Calculated properties

BH₃ coadsorbed with acac on Mo(321) (acac preadsorbed at 1.8 nm⁻²), 1.67 nm² cell, acac: acetylacetonate / RPBE//rev-vdW-DF2 (remark: the same calculation in rev-vdW-DF2 missed its lab check on clean surfaces; the layer has a lower arrangement that the search missed; the clean surface's cell may differ in width) / ΔΔE_ads vs. clean surface (positive = weaker binding) -0.12 eV
CH2OH adsorbed on Ru(0001) precovered with 1.9 (MeCp) per nm², 1.59 nm² cell / RPBE//rev-vdW-DF2 (remark: the same calculation in rev-vdW-DF2 missed its lab check on clean surfaces; the clean surface's cell may differ in width) / ΔΔE_ads vs. clean surface (positive = weaker binding) 0.18 eV
Sc(acac)3 adsorbed on Al/Sc-terminated Al3Sc(111) precovered with 4.9 CH3 per nm², 2.03 nm² cell, acac: acetylacetonate / r²SCAN+rVV10//rev-vdW-DF2 (remark: the same calculation in rev-vdW-DF2 missed its lab check on clean surfaces; it binds differently on the clean surface) / ΔΔE_ads vs. clean surface (positive = weaker binding) 1.48 eV
adsorbed CH₃ on the Co/Si-terminated (100) surface of CoSi at a cyclopentadienyl precoverage of 1.9 nm⁻², 1.56 nm² surface supercell / r²SCAN+rVV10//rev-vdW-DF2 (remark: the same calculation in rev-vdW-DF2 missed its lab check on clean surfaces; the slab's lower magnetic state isn't used; the clean surface's cell may differ in width) / ΔΔE_ads vs. clean surface (positive = weaker binding) 0.06 eV